Computed values

[DFT (r2SCAN)] Rb4OsO4 [I4/m]: mean electron effective mass = 27.00 m_e
[r²SCAN+U] CaMg14CrO16 [Pmmm]: mean electron effective mass = 0.66 m_e
[r²SCAN+U+rVV10] Na2PbNiCl6 [R3]: mean electron effective mass = 43.00 m_e
[DFT (r2SCAN)] Mg3PN [R-3c]: mean electron effective mass = 0.36 m_e
[r²SCAN+U] TiV15O24 [P1]: mean electron effective mass = 9.60 m_e
[r²SCAN+rVV10] C2H7O8PSr [P21/c]: mean electron effective mass = 8.80 m_e
[r²SCAN+rVV10] C24H12Cl4O8S8 [C2/m]: mean electron effective mass = 2.00 m_e
[DFT (r2SCAN)] Y3Si6N11 [P4bm]: mean electron effective mass = 2.60 m_e
[r²SCAN+rVV10] K3VTe4 [I-43m]: mean electron effective mass = 1.10 m_e
[r²SCAN+rVV10] PbIn2Cl4 [Pbam]: mean electron effective mass = 0.67 m_e
[r²SCAN+rVV10] PdSnSe3 [C2/m]: mean electron effective mass = 0.35 m_e
[DFT (r2SCAN)] ordered Na0.5Li0.5TlF4 [P2/m]: mean electron effective mass = 0.50 m_e